DFT results

| compound | system | method | remark | Hf 4f7/2 core-electron binding energy (CEBE) from the adsorbate-free substrate's vacuum level on a scale anchored to one measured line [eV] |
|---|---|---|---|---|
| hydroxylated monoclinic HfO2(-111), with 2.3 terminal OH and 2.3 bridging OH per nm² | Hf atom (in C9H17HfN2O3; bonded to 2 N and 3 C, and to 2 O of the surface) of the adsorbed product of the step O-Hf(C5H5)(NMe2)2* + O3 → O-Hf(NMe2)2(C5H5O3)* (earlier: HfCp(NMe2)3 binds at O-H and loses NMe2 as HNMe2), coverage 0.76 per nm² | r2SCAN ΔSCF on r2SCAN+rVV10 geometries | its lab check passed, but had no case like this; its calibration, in a metal, may not carry over; the product may have lower forms; less sure for a transition metal in a compound | 20.76 |